Computed values

* Mg2Au2Al (space group P4/mbm, tetragonal): r²SCAN unscreened plasma frequency 7.11 eV, √⟨v_F²⟩ 10.7 ×10⁵ m/s, figure of merit ρ_0λ 11.0 ×10⁻¹⁶ Ω m², minimum plasma frequency 6.97 eV, largest principal value of ω_p 7.40 eV, product of resistivity and electron mean free path along the most favourable axis 9.96 ×10⁻¹⁶ Ω m²
* SmPt4In (space group F-43m, cubic): r²SCAN volume-normalized absorption cross section of a small nanosphere in water (400–700 nm) 13 μm²/μm³, volume-normalized absorption cross section of a small nanosphere in water (700–1350 nm) 4.6 μm²/μm³
* orthorhombic PbBi2Nb2O9: r²SCAN bulk modulus divided by modulus of rigidity 1.57, longitudinal sound velocity 3.89 km s⁻¹, shear-wave speed c_s 2.28 km s⁻¹, average speed of sound 2.53 km s⁻¹, Debye temperature θ_D 312 K, amorphous limit of the lattice thermal conductivity 0.81 W/(m K)
* HfTa2 (space group P63/mmc): r²SCAN density of states at the Fermi level 1.66 per eV per atom